According to DFT-r2SCAN, orthorhombic WAl₆ [Cmcm] has a calculated band gap with spin-orbit coupling of 0.00 eV.